Computed values

trigonal Hf6CO in P312 by DFT (PBE) (remark: doubtful: it includes the strain energy of another functional's geometry) -> ΔE_f -0.91 eV per atom
Mg3CdZn2Te6 in P3m1 by PET-OMat-S (machine-learned potential) -> ΔE_f -0.66 eV per atom
monoclinic YNi2B2 in C2/c by DFT (PBE) -> ΔE_f -0.57 eV per atom
tetragonal AuIn4 in I4/mmm by SevenNet-l3i5 (machine-learned potential) -> ΔE_f -0.07 eV per atom
Nb4N in Pm-3m by DFT (PBEsol) -> ΔE_f -0.49 eV per atom
rhombohedral HfSi4C5 in R3m by DFT (PBE) -> ΔE_f -0.15 eV per atom
HfTi2W3N6 in P3m1 by RPBE -> ΔE_f -0.64 eV per atom
rhombohedral Cs3RbClI3 in R-3m by DFT (PBE) (remark: doubtful: it includes the strain energy of another functional's geometry) -> ΔE_f -1.65 eV per atom